Calculated properties

LAK on r²SCAN geometries run on amorphous InGaZnO4 (a-InGaZnO4), In atom (neighbours O at 2.08, 2.16, 2.17, 2.20, 2.25 and 2.32 Å; nearest metal Ga at 2.97 Å; 4.4 Å from the defect) at an O vacancy holding two H (charge +1; as two H on metals; the missing O was bonded to 2 In, 1 Ga and 1 Zn; nearest metals Ga at 2.1 Å, In at 2.2 Å, Zn at 2.3 Å, In at 2.5 Å and Zn at 3.2 Å) (remark: a learned potential made the glass; the structure isn't a minimum in HSE06; this form is never the stable one in HSE06) finished: s-orbital spin population in the atom's PAW sphere = -0.002 electrons, np↑ − np↓ within the atomic PAW sphere = 0.003 electrons, local d spin magnetization in the PAW sphere = 0.005 electrons
HSE06 on r²SCAN geometries run on a-In-Ga-O (cation ratio In:Ga = 3:1), In atom (neighbours O at 2.15, 2.17, 2.17, 2.19, 2.19 and 2.23 Å; nearest metal In at 3.19 Å; 2.63 Å from the defect) at interstitial H (charge +1; as a hydroxyl; nearest metals In at 2.6 Å, In at 2.6 Å, Ga at 2.8 Å, In at 2.8 Å and In at 3.2 Å) (remark: such values missed their lab check, which had only other elements; a learned potential made the glass; includes a lasting rearrangement of the glass) finished: C_Q(¹¹⁵In) = 154 MHz, quadrupolar asymmetry parameter ηQ = 0.47
HSE06 run on monoclinic hafnia, Pd incorporated on the Hf sublattice, M_tot = 0 μ_B at q = -2, M_tot = 1 μ_B at q = -3 finished: mass-weighted atomic displacement between the relaxed -2 and -3 charge states = 2.13 amu^½ Å, peak atomic displacement for the -2/-3 charge-state pair = 0.20 Å
RPBE//r²SCAN+rVV10 run on Mo(110) with 14.3 F atoms per nm² coadsorbed with a pre-existing (2×1) half monolayer of O in three-fold hollow sites, removal of one surface atom as MoOF4(g), periodic surface cell, 1.12 nm² in area (remark: not checked against measurements; a rebuilt layer, which a real surface needn't reach; an upper bound) finished: lowest removal energy found among the sites, with any ligands supplied by the surface = 0.57 eV